Formula & Space group & Case & Method & Mean electron mass [electron masses] \\
\hline
trigonal SnZnSeTe & P3m1, trigonal & - & DFT-PBEsol & 0.39 \\
rhombohedral MgInAlO4 & R3m, rhombohedral & - & DFT-r2SCAN & 0.32 \\
Pb2ZnCl6 & I4/mmm & - & DFT (LDA) & 0.34 \\
Cd4SeTe3 & Cm & +2.4% biaxial strain in the (100) plane, other dimensions held & PW91 & 0.04 \\
tetragonal Ga2AlPAs2 & I-4m2, tetragonal & - & PBE+D4 & 0.08 \\
hexagonal Ag3ClBr2 & P-6m2, hexagonal & - & DFT-PBE & 0.19 \\
trigonal ordered Mg0.25Cd0.5Zn0.25S & P3m1, trigonal & - & PW91 & 0.18 \\
monoclinic SiGeAs2O & P2_1, monoclinic & - & DFT-PBEsol & 0.31 \\
monoclinic CuTe2I & P2_1/c, monoclinic & - & PBE+D3(BJ) & 0.50 \\
orthorhombic TaSbO5 & Amm2, orthorhombic & - & SCAN & 0.47 \\
tetragonal Mg2ZnO3 & I4/mmm, tetragonal & (001) in-plane biaxial strain of -1.6% & GLLB-SC & 0.35 \\
tetragonal ordered Ba0.5Sr0.5TiO3 & P4/mmm, tetragonal & (100) in-plane biaxial strain of -0.75% & DFT-PBEsol & 0.55 \\
monoclinic ordered In0.125Ga0.75Al0.125N & Cm, monoclinic & -1.5% axial strain in the [100] direction & LAK & 0.21 \\
cubic ordered Zn0.75Cd0.25F2 & Pm-3m, cubic & - & DFT-PBE & 0.38 \\
tetragonal SrLaGaO4 & I4mm, tetragonal & (110) in-plane biaxial strain of +0.5% & WC & 0.70 \\
Bi2S3 & - & atomically thin sheet, uniaxial Δa/a0 = +6% at fixed transverse dimensions, with a the shortest lattice vector & DFT-PBEsol & 0.14 \\